| formula | space group | system | functional | remark | ionisation energy [eV] |
|---|---|---|---|---|---|
| tetragonal Ga₂AlSb₃ (001) | I-4m2 | top layer half a plane of Ga, then Sb and Al, from the bulk band edges | HSE06 hybrid DFT | - | 4.7 |
| orthorhombic La₄N₂S₃ (101) | Pnnm | top layer S (out of LaS), then La (out of LaS) and La, from the bulk band edges | HSE06 hybrid DFT | - | 5.5 |
| monoclinic AgGaSeS (110) | Cc | top layer Ag, then Se, from the bulk band edges | HSE06 hybrid DFT | - | 5.8 |
| MnW2Se2S4 | Pc | (100) surface, ending in Se over Mn, from the bulk band edges | r2SCAN+rVV10 | - | 4.8 |
| rhombohedral RbCeTe₂ (10-14) | R-3m | top layer Te, then RbCe, from the bulk band edges | r2SCAN+rVV10 | - | 4.0 |
| orthorhombic C₆H₂Cl₄InN₂S₄ (110) | Cmcm | top layer Cl (out of N₂H₂Cl), then 2 Cl (out of S₂Cl₂), In, 2 S (out of S₂Cl₂), N₂H₂ (out of N₂H₂Cl) and C₄Cl, from the bulk band edges | r2SCAN+rVV10 | - | 6.8 |
| rhombohedral Ag₂Nb₄O₁₁ (10-14) | R-3c | top layer 2 O, then Nb₂O, from the bulk band edges | r2SCAN meta-GGA | - | 6.8 |
| alpha-magnesium sulfate (110) | - | top layer O, then S and 2 O, from the bulk band edges | HSE06 hybrid DFT | - | 11.7 |
| monoclinic K₃BAs₂ (110) | C2/c | top layer As, then K, from the bulk band edges | r2SCAN+rVV10 | - | 3.8 |
| rhombohedral Mg₂InTaO₆ (11-20) | R3 | top layer O, then 2 O, from the bulk band edges | r2SCAN meta-GGA | - | 7.3 |
| schafarzikite-type NiSb₂O₄ (210) | - | top layer SbO₂ (out of Ni₂Sb₂O₄), then SbO₂, SbO (out of SbO₂), O, Ni₂Sb₂, O, O, 2 O (out of SbO₂), 2 O (out of SbO₂), Ni₂Sb₂O₂ (out of Ni₂Sb₂O₄) and SbO₂, from the bulk band edges | HSE06 hybrid DFT | - | 7.2 |
| stannite Cu₂HgGeS₄ (101) | I-42m | top layer half a plane of Hg, then S, from the bulk band edges | r2SCAN meta-GGA | - | 5.0 |
| monoclinic NaCr₃O₈ (001) | C2/m | top layer half a plane of Na, then O, from the bulk band edges | r2SCAN+U | - | 6.0 |
| trigonal Cs₃As₅O₉ (11-20) | P31m | top layer As, then O, from the bulk band edges | HSE06 hybrid DFT | - | 6.4 |
| monoclinic BaMn₃(P₂O₇)₂ (010) | P2₁/c | top layer O (out of MnO₃), then PO, O, MnO₂ (out of MnO₃) and O, from the bulk band edges | r2SCAN+U | - | 7.6 |
| Ag2Ga2Te3S | C2 | (110) surface, ending in Ag over Te, from the bulk band edges | r2SCAN+rVV10 | - | 5.1 |
| tetragonal SrLa₂Ta₂N₆ (001) | I4/mmm | top layer half a plane of Sr, then 2 N, from the bulk band edges | r2SCAN meta-GGA | The ionisation energy lies outside the usual range, so it may be wrong | 1.2 |
| M'-type lutetium tantalate (010) | - | top layer 2 O, then Lu, from the bulk band edges | r2SCAN meta-GGA | - | 8.1 |
| rhombohedral Ba₄HfRu₃O₁₂ (0001) | R-3m | top layer Ru, then Ba, from the bulk band edges | HSE06 hybrid DFT | - | 4.5 |
| orthorhombic ordered CdTe₀.₇₅S₀.₂₅ (110) | Pmn2₁ | top layer Te, then Cd and Te, from the bulk band edges | HSE06 hybrid DFT | - | 5.9 |
| triclinic Zr₂MoO₆ (01-1) | P-1 | top layer O, then O and Zr₂MoO₂, from the bulk band edges | r2SCAN+U | - | 6.3 |
| double perovskite Ba2NiMoO6 | Fm-3m | (100) surface, ending in half a plane of Ba over O, from the bulk band edges | r2SCAN+U | - | 3.9 |
| monoclinic scandium(III) sulfide (Sc₂S₃) | C2/m | (10-1) surface, top layer Sc₂S₃, then Sc₂S₃, from the bulk band edges | HSE06 hybrid DFT | - | 6.1 |
| cubic LaInF₆ (100) | Fm-3m | top layer F, then LaInF₄, from the bulk band edges | HSE06 hybrid DFT | - | 11.9 |
| monoclinic KVP₂S₇ (001) | C2 | top layer half a plane of K, then S, from the bulk band edges | HSE06 hybrid DFT | - | 5.6 |
| NaNd2IrO6 | P21/c | (001) surface, ending in 1.5 O (out of 2 O) over NaIr, from the bulk band edges | HSE06 hybrid DFT | 4f levels left out | 6.1 |
| orthorhombic copper selenophosphate (Cu₃PSe₄) | Pmn2₁ | (100) surface, top layer Cu₂Se₂, then CuPSe₂, from the bulk band edges | r2SCAN meta-GGA | - | 5.5 |
| BiNiTeO6 | P-31c | (10-10) surface, ending in Ni (out of NiTe) over 2 O, 2 O, Te (out of NiTe) and Bi2O4, from the bulk band edges | r2SCAN meta-GGA | - | 6.5 |
| orthorhombic tungsten trioxide (WO₃) | Pbcn | (101) surface, top layer 0.5 W (out of WO), then W₀.₅O (out of WO), 2 O, 2 O, WO, WO and 2 O, from the bulk band edges | r2SCAN meta-GGA | - | 8.5 |
| orthorhombic Sr₂Ga₂O₅ (010) | Pbca | top layer Sr, then half a plane of Sr and O, from the bulk band edges | r2SCAN meta-GGA | - | 3.4 |
| orthorhombic C₈H₆Br₂CdN₄ (110) | Cmcm | top layer H, then CN (out of CNBr₂) and 2 N, from the bulk band edges | HSE06 hybrid DFT | - | 7.0 |
| rhombohedral silver nitrate (AgNO₃) | R3c | (11-20) surface, top layer O, then O and O, from the bulk band edges | HSE06 hybrid DFT | - | 7.8 |